With HSE06, we obtain for orthorhombic MnO2 in Pbcn a total magnetic moment per atom of 0.00 μ_B/atom.
Calculations on monoclinic AuIrBa6 in C2 with r2SCAN with the coupling to phonons yield a r2SCAN Sommerfeld coefficient of 11.00 mJ/(mol K²).
With r²SCAN, we obtain for rhombohedral Ir2MgSc2Sb2 in R-3m an incompressibility of 89 GPa.
With r²SCAN, we obtain for tetragonal Hg2Ag3AsI4 in I-4m2 a calculated band gap of 0.62 eV.